1. Co2Pt(100) [Pnma, orthorhombic], thickness t = 5.1 Å: PBEsol+SOC (remark: doubtful: it includes the strain energy of another functional's geometry) surface energy 2.54 J/m²
2. B2HfNi2(100) [I4/mmm, tetragonal], thickness t = 5.1 Å: HSE06 (remark: doubtful: it includes the strain energy of another functional's geometry) surface energy 3.20 J/m²
3. lutetium phosphate(001) [I41/a, tetragonal], thickness t = 11.0 Å: r²SCAN surface energy 0.89 J/m²
4. AlPd2Y3(110) [P4/mmm, tetragonal], thickness t = 4.9 Å: r²SCAN surface energy 1.08 J/m²
5. Pb3S2Se(100) [Immm, orthorhombic], thickness t = 6.3 Å: PBEsol surface energy 0.63 J/m²
6. CuLaMgZn(110) [F-43m, cubic], thickness t = 4.9 Å: r²SCAN surface energy 0.93 J/m²
7. PbS2SeSn2(100) [Cmc21, orthorhombic], thickness t = 11.3 Å: OFR2 (remark: doubtful: it includes the strain energy of another functional's geometry) surface energy 0.13 J/m²
8. Mg2Sn2Sr(100) [P4/nmm, tetragonal], thickness t = 7.1 Å: HISS+SOC (remark: doubtful: it includes the strain energy of another functional's geometry) surface energy 0.60 J/m²
9. In3AlP4 [R-3m], (11-20) surface, 7.6 Å film: PET-OMAD-S (machine-learned potential) surface energy 0.70 J/m²
10. AlAsGaN(100) [Pmn21, orthorhombic], thickness t = 5.2 Å: mBEEF (remark: doubtful: it includes the strain energy of another functional's geometry) surface energy 0.80 J/m²
11. AgCaF3(11-20) [R3c, rhombohedral], thickness t = 11.9 Å: PBEsol surface energy 0.45 J/m²
12. CuO3Y(100) [Pnma, orthorhombic], thickness t = 6.2 Å: HSE12 (remark: doubtful: it includes the strain energy of another functional's geometry) surface energy 1.03 J/m²
13. NbV6Mo2 [C2/m], (100) surface, 9.1 Å film: HISS (remark: doubtful: it includes the strain energy of another functional's geometry) surface energy 2.89 J/m²
14. CoMnRuV(110) [F-43m, cubic], thickness t = 8.2 Å: optB86b-vdW (remark: doubtful: it includes the strain energy of another functional's geometry) surface energy 2.72 J/m²
15. AuNa3O2(100) [P42/mnm, tetragonal], thickness t = 4.8 Å: SOGGA (remark: doubtful: it includes the strain energy of another functional's geometry) surface energy 0.51 J/m²
16. As2Mg2Sr(11-20) [P-3m1, trigonal], thickness t = 8.8 Å: vdW-DF-cx (remark: doubtful: it includes the strain energy of another functional's geometry) surface energy 1.00 J/m²